HSE gives the vacancy–tantalum complex (v(O)–Ta(Zr)) in monoclinic ZrO₂ (P2₁/c) (charge 0, spin 1/2, on the O site with 4 Zr at a mean 2.21 Å, about C1 symmetry, nucleus: Zr with 6 O at 2.04 to 2.31 Å, 3.32 Å from the atom with the most spin) (remark: not checked against measurements) a quadrupole coupling eQVzz/h of ⁹¹Zr of -28.1 MHz and a field-gradient asymmetry η of 0.81.